Computed values

orthorhombic beryllium silicon nitride in Pna2₁, Sb(Be), substituted fraction x = 1/8
functional: PBEsol
remark: doubtful: the moment doesn't fit the electron count, so bands are partly filled on this k-mesh
net spin moment of the cell: 0.656 μB
largest spin moment on one atom: 0.103 μB

K₂YSbTe₄ in P2/m, Bi(Te) (next to 2 Sb and 1 Y), substituted fraction x = 1/16
functional: TASK
net spin moment of the cell: 0.988 μB
largest spin moment on one atom: 0.160 μB

BaCaRu2O8 in R-3, neutral O vacancy (3-fold site), 36-atom cell
functional: r2SCAN
net spin moment of the cell: 12 μB
largest spin moment on one atom: 1.000 μB

Cd₃Zn₂S₃Te₂ in Cm, Ga(Cd) (site 3 of 3), substituted fraction x = 1/9
functional: r2SCAN
remark: doubtful: the moment doesn't fit the electron count, so bands are partly filled on this k-mesh
net spin moment of the cell: 0.778 μB
largest spin moment on one atom: 0.201 μB

ZrTi2Sn2S10 in P3m1, P substituting for S (site 6 of 10), 1 in 30
functional: rVV10
remark: doubtful
net spin moment of the cell: 0.999 μB
largest spin moment on one atom: 0.234 μB

WMoS₃Se in P-3m1, I(Se), substituted fraction x = 1/6
functional: r²SCAN+D3(BJ)
remark: doubtful: the moment doesn't fit the electron count, so bands are partly filled on this k-mesh
net spin moment of the cell: 0.625 μB
largest spin moment on one atom: 0.135 μB

RbNa₅As₂ in Immm, neutral V(Rb), supercell size: 32 atoms
functional: Hartree-Fock
remark: doubtful: the run may have ended in a false, metastable or unconverged electronic or spin state
net spin moment of the cell: 3 μB
largest spin moment on one atom: 0.285 μB

Mg₂HfO₄ in Fd-3m, neutral V(Mg), supercell size: 28 atoms
functional: r2SCAN
net spin moment of the cell: 2 μB
largest spin moment on one atom: 0.363 μB

In6Ga2As7Sb in Cm, neutral Sb-on-In antisite (site 3 of 6), 48-atom cell
functional: r²SCAN+D3(BJ)
remark: doubtful
net spin moment of the cell: 0.444 μB
largest spin moment on one atom: 0.062 μB

KH₈N₃ in C222₁, C(N) (3-fold site), substituted fraction x = 1/18
functional: PBEsol
net spin moment of the cell: 1 μB
largest spin moment on one atom: 0.206 μB

K₂SrSnCl₆ in R3, Ba(K) (site 2 of 2), substituted fraction x = 1/6
functional: rMS-RPBEl
net spin moment of the cell: 1 μB
largest spin moment on one atom: 0.405 μB

Sr₂ZnTe₂F₂ in P-4m2, O(F) (site 2 of 2), substituted fraction x = 1/8
functional: r2SCAN
net spin moment of the cell: 1 μB
largest spin moment on one atom: 0.079 μB

CaYAuSeTe₂ in Cmcm, Co(Au), substituted fraction x = 1/6
functional: r2SCAN
net spin moment of the cell: 2 μB
largest spin moment on one atom: 1.876 μB

Th₂S₂SeH₂, Bi(Se) in a sheet, substituted fraction x = 1/4
functional: PBEsol
net spin moment of the cell: 1 μB
largest spin moment on one atom: 0.284 μB

anorpiment (arsenious sulfide) in P-1, Br(S) (site 5 of 6), substituted fraction x = 1/24
functional: r²SCAN+D3(BJ)
net spin moment of the cell: 1 μB
largest spin moment on one atom: 0.289 μB

lutetium vanadate in C2/c, Ga(V), substituted fraction x = 1/4
functional: SCAN
net spin moment of the cell: 2 μB
largest spin moment on one atom: 0.631 μB